[DFT (LDA)] Ag₂NiO₂ (space group R3̄m, rhombohedral): density of states within about 0.4 eV of the Fermi level = 0.555 states/eV per atom, largest spin moment on one atom = 0.207 μB
[DFT-HSE06] NbIrIn (space group P6̄2m, hexagonal): density of states within about 0.2 eV of the Fermi level = 0.310 states/eV per atom
[DFT-HSE06] TiRuO₃ (space group R3̄, rhombohedral), neutral O monovacancy, 40-atom supercell, elemental reference states (remark: doubtful: it includes the strain energy of another functional's geometry): formation energy = 4.19 eV
[DFT-r2SCAN] In₃Al₂P₂As₃ (space group Imm2, orthorhombic), neutral As self-interstitial, supercell size: 30 atoms: largest shift of a host atom = 1.290 Å
[DFT-PBEsol] CaPbTeS (space group P4/mmm, tetragonal): elastic constant C44 = 15.46 GPa, energy of mixing from CaPbTe2 and CaPbS2 in the P4/mmm structure = 107.9 meV/atom, Poisson's ratio (Hill average) = 0.266, longitudinal speed of sound in a polycrystal = 3.789 km/s, transverse speed of sound in a polycrystal = 2.138 km/s, elastic Debye temperature = 231.4 K
[DFT-r2SCAN] Ti3Si2 (space group P4/mbm), neutral N interstitial, 30-atom cell: density of states within about 0.4 eV of the Fermi level = 0.583 states/eV per atom
[DFT-r2SCAN] Al5AsTe4 (space group Immm): transverse speed of sound in a polycrystal = 2.564 km/s, elastic Debye temperature = 296.5 K
[HSE03] Zr₃Ta₂WC₆ (space group P1, triclinic): density of states within about 0.4 eV of the Fermi level = 0.264 states/eV per atom
[rev-vdW-DF2] Sb₄Te₃ (space group C2/m, monoclinic): lattice constant a = 7.509 Å, lattice constant b = 4.351 Å, lattice constant c = 14.03 Å, density = 6.409 g/cm³, mean distance to the nearest neighbour = 3.032 Å, mean distance from Sb to its 3 nearest neighbours = 2.995 Å
[DFT-r2SCAN] Ti2CuH2 (space group I4/mmm), (100) surface, 9.3 Å film: surface energy = 1.93 J/m2
[DFT-r2SCAN] AuHf(001) (space group P4/nmm, tetragonal), 18.8 Å thick layer: density of states within about 0.2 eV of the Fermi level = 0.566 states/eV per atom
[SevenNet-0 (machine-learned potential)] CuMn₅S₈ (space group I4̄m2, tetragonal), Ge substituting for Mn (4-fold site), 1 in every 10 substituted: substitution energy = 0.82 eV
[r2SCAN+D3(BJ)] ScCuSSe (space group C2/m), (100) surface, 6.2 Å film: electron affinity = 3.94 eV
[MACE-MPA-0+D3(BJ) (machine-learned potential)] Sn₄PtS₁₀ (space group P3̄m1, trigonal), Se substituting for S (site 3 of 5), 1 in every 30 substituted: substitution energy = 0.25 eV
[DFT-PBEsol] VNi₂Si₃ (space group P4̄m2, tetragonal): bulk modulus = 172 GPa
[DFT (LDA)] In₂Ga₃P₄As (space group Cm, monoclinic), neutral In monovacancy (next to 4 P), 30-atom supercell, elemental reference states (remark: doubtful: it includes the strain energy of another functional's geometry): formation energy = 4.02 eV
[DFT-r2SCAN] pyrite-type stannic oxide, Pb substituting for Sn, 1 in every 8 substituted: substitution energy = 2.64 eV
[DFT-HSE06] SrGd₂O₄ (space group Fd3̄m, cubic), neutral Gd on the Sr site, supercell size: 28 atoms (remark: doubtful): net spin moment of the cell = 63.5 μB, largest spin moment on one atom = 6.869 μB
[DFT-HSE06] V₂W₅(001) (space group C2/m, monoclinic), 13.7 Å thick layer: work function = 3.89 eV
[DFT-PBEsol] Ta₂NbN₃ (space group P6̄, hexagonal), W substituting for Nb, 1 in every 6 substituted: density of states within about 0.4 eV of the Fermi level = 0.178 states/eV per atom
[DFT-r2SCAN] La4Rh3 (space group I-43d), neutral La vacancy, 28-atom cell: density of states within about 0.4 eV of the Fermi level = 0.615 states/eV per atom
[HSE06+D3(BJ)] Ta2Mo6Se15Cl (space group Cm): density of states within about 0.4 eV of the Fermi level = 0.260 states/eV per atom
[PET-OMat-S (machine-learned potential)] SrPd₂Al (space group R3̄m, rhombohedral): shear modulus (Hill average) = 22.56 GPa, Young's modulus (Hill average) = 59.38 GPa, elastic constant C11 = 102.2 GPa, elastic constant C12 = 46.02 GPa, elastic constant C13 = 32.58 GPa, elastic constant C33 = 70.63 GPa
[TASK] H₆AsNO₄ (space group I4̄2d, tetragonal), W substituting for As, 1 in every 4 substituted (remark: doubtful: the cell's symmetry or starting geometry may have kept it from a lower structure): largest spin moment on one atom = 0.009 μB
[TM] zinc metagermanate (space group Pnma, orthorhombic), Se substituting for Zn, 1 in every 8 substituted (remark: doubtful: it includes the strain energy of another functional's geometry): substitution energy = 4.37 eV
[r2SCAN+SOC] Y₈Sb₃Te₄ (space group C2/m, monoclinic), Se substituting for Te (site 3 of 3), 1 in every 8 substituted (remark: doubtful: it includes the strain energy of another functional's geometry): substitution energy = -0.94 eV
[DFT-HSE06] In₃Cu₂Co₂Sb₃(112̄0) (space group P3m1, trigonal), 4.1 Å thick layer: calculated band gap = 0.00 eV
[DFT-HSE06] Mg₆CdZnO₈ (space group C2/m, monoclinic): formation energy = -2.37 eV/atom
[DFT-HSE06] SrCaSn₂O₆ (space group Pmn2₁, orthorhombic), N substituting for O (site 4 of 4), 1 in every 24 substituted: calculated widest gap near the Fermi level = 2.447 eV, calculated gap between filled and empty levels = 2.447 eV, net spin moment of the cell = 1 μB, largest spin moment on one atom = 0.741 μB
[DFT-HSE06] LaYSbO₂ (space group I4mm, tetragonal), neutral La on the Y site, 25-atom supercell, elemental reference states (remark: doubtful: it includes the strain energy of another functional's geometry): formation energy = 0.02 eV
[HSEsol] CsAcS₂(112̄0) (space group R3̄m, rhombohedral), 8.9 Å thick layer: ionization energy = 4.69 eV
[DFT-PBEsol] VCu₅Al₂ (space group Pmmm, orthorhombic), neutral Al on the Cu site (next to 8 Cu), supercell size: 32 atoms: density of states within about 0.4 eV of the Fermi level = 0.468 states/eV per atom, net spin moment of the cell = 0.000 μB, largest spin moment on one atom = 0.868 μB